1. AlSb [I-4m2], neutral Sb monovacancy (V_Sb), (001) biaxial strain ε = +1.6%, 54-atom cell, Al-rich limit: PBEsol (remark: doubtful) defect formation energy 3.3 eV
2. Hg2STe [R3m], P replacing S (P_S), 1/7 substitution: r2SCAN average DOS within approximately ±0.4 eV of the Fermi level 0.215 states/eV per atom
3. K4HgAsP [R3m]: PBEsol theoretical density 3.042 g/cm3, mean NN distance 2.928 angstrom, lattice parameter a 5.661 angstrom, cell length c 27.30 angstrom, mean shortest distance from As to any other atom 2.488 angstrom, mean shortest distance from P to any other atom 2.387 angstrom
4. AgCuSn [I4/mmm]: PBEsol average DOS within approximately ±0.2 eV of the Fermi level 0.322 states/eV per atom, Voigt–Reuss–Hill shear modulus 19.59 GPa, E_Hill 54.75 GPa, C11 121.8 GPa, C12 53.68 GPa, C13 77.70 GPa
5. Co2NiSi6(11-20) slab [P-3m1], slab thickness = 3.8 Å: PBEsol γ_surf 1.8 J/m²
6. KRbNiO2 [Cmcm]: r2SCAN (remark: doubtful: it includes the strain energy of another functional's geometry) ΔE_f -1.3 eV atom⁻¹
7. Ca2SnO4(0 1 0) slab [Pbam], slab thickness = 14.5 Å: PBEsol γ_surf 1.3 J/m²
8. TiNiSi2 [Pmn21]: PBEsol average DOS within approximately ±0.4 eV of the Fermi level 0.409 states/eV per atom
9. TaNbCN [P3m1]: r2SCAN average DOS within approximately ±0.4 eV of the Fermi level 0.477 states/eV per atom
10. Ta2Nb3N5 [P-6m2], neutral Nb antisite on the Ta site (Nb_Ta), simulation box of 40 atoms: r2SCAN average outward movement of the atoms coordinating the defect site 0.013 angstrom, maximum displacement of a host atom from its unrelaxed position 0.014 angstrom
11. SbBr3 [C2/m], sheet, 2 layers: HSE06 E_vac − E_VBM 7.2 eV
12. half-Heusler IrMnSb, neutral Ir monovacancy (V_Ir), simulation box of 24 atoms: BLYP average DOS within approximately ±0.4 eV of the Fermi level 0.457 states/eV per atom, spin polarization near E_F 35.16 %, cell spin magnetic moment 25.76 μB, largest atomic spin magnetic moment 3.689 μB
13. InGa3O6 [R3], Ge replacing Ga (Ge_Ga) (site 1 of 3), 1/12 substitution: PBEsol substitution energy 1.9 eV
14. Ba2TiTaO6 [Cmmm], N replacing O (N_O) (next to 2 Ti), 1/18 substitution: SevenNet-l3i5 (machine-learned potential) substitution energy 2.8 eV
15. Zn4SnSiGe2N8 [P1]: PBE average electron effective mass 0.17 m₀
16. Ru2PtNi(1 1 0) slab [P4mm], slab thickness = 9.5 Å: PBE mean NN distance 2.558 angstrom, height difference between the highest and lowest nuclei in the film 7.639 angstrom, shortest nearest-neighbor distance 2.505 angstrom
17. WSiC2 [P63mc]: r2SCAN lattice parameter a 3.099 angstrom, cell length c 11.22 angstrom
18. MgCd2SeTe2 [P3m1], Br replacing Se (Br_Se), 1/4 substitution: PBE+D3 calculated largest eigenvalue gap in the neighborhood of the Fermi level 0.585 eV, calculated energy of the lowest unoccupied state relative to the highest occupied state 0.000 eV
19. BaHfS3(11-20) slab [P3m1], slab thickness = 6.7 Å: PBE0@PBE calculated direct gap E_g,dir 3.717 eV
20. Ge5C [P-62m]: PBE average DOS within approximately ±0.4 eV of the Fermi level 0.074 states/eV per atom
21. Mn2SSe(11-20) slab [P3m1], slab thickness = 6.0 Å: PBEsol (remark: not the ground state) γ_surf 0.5 J/m²
22. Pb2Si4C3Ge3 [Cm]: PET-OMat-S (machine-learned potential) ΔE_f 0.5 eV atom⁻¹
23. In2SeS [R3m]: PBE0@PBE calculated direct gap E_g,dir 1.714 eV
24. Hf2ZrC3 [Immm]: PET-MAD-S 1.6 (machine-learned potential) cell volume per atom 13 Å³ per atom
25. GaAl2As2P(0 1 0) slab [Cm], slab thickness = 8.0 Å: PET-MAD-S 1.6+D3(BJ) (machine-learned potential) γ_surf 1.0 J/m²
26. Fe2P-type Pd2Ge: LDA (VWN) average DOS within approximately ±0.4 eV of the Fermi level 0.239 states/eV per atom
27. Pd2GeSi(1 0 0) slab [Pmn21], slab thickness = 6.9 Å: PBEsol work function Φ 4.6 eV
28. In4GaSb3As2 [Cm]: SCAN (remark: doubtful: it includes the strain energy of another functional's geometry) formation energy referenced to the Imm2 phases of In4GaAs5 and In4GaSb5 24.50 meV per atom
29. fully lithiated graphite (LiC6), Mg replacing Li (Mg_Li), (0001)-oriented, in-plane biaxial strain of -3%, 1 of 6 sites doped: PET-OMAD-S (machine-learned potential) substitution energy 2.1 eV
30. beta-Ti3Au [Pm-3n], Ag replacing Au (Ag_Au), 1/8 substitution: LAK average DOS within approximately ±0.4 eV of the Fermi level 0.993 states/eV per atom
31. HfSnS4, nanosheet: RPBE calculated band gap E_g 0.4 eV
32. TaSnS2Se2 [Pm], nanosheet, 2L: PBE+D3(BJ) work function Φ 5.4 eV